Simulation summary

DFT (r2SCAN) run on monoclinic gallia, Mg–Fe defect pair (Mg_Ga–Fe_Ga), minimum-energy configuration at every charge state (remark: not checked against measurements) finished: transition level above valence band (+1/0) = 0.56 eV, pressure coefficient of the transition level's height above the valence band (+1/0) = 19 meV/GPa, pressure coefficient of the transition level's depth below the conduction band (+1/0) = 26 meV/GPa
DD-r²SCAN run on diamond (carbon), In at a substitutional site (In_C), net magnetization 1 μB (q = 0), 0 μB (q = -1) finished: transition level above valence band (0/-1) = 1.79 eV, transition level below conduction band (0/-1) = 3.80 eV
DD-r²SCAN run on alpha-aluminium oxide, Li incorporated on the Al sublattice (Li_Al), net magnetization 2 μB (q = +2), 1 μB (q = +1) finished: transition level above valence band (+2/+1) = 1.30 eV, transition level below conduction band (+2/+1) = 8.85 eV
DFT (r2SCAN) run on 4H-SiC (P63mc), P on C's site next to interstitial C, on the hexagonal site of C, net spin 0 μB at charge +3 and 1 μB at charge +2, in a metastable form at charge +2 (remark: it has rearranged away from the named sites; the pair isn't bound at some charges; this method missed its lab check) finished: transition level above valence band (+3/+2) = 1.24 eV, transition level below conduction band (+3/+2) = 1.37 eV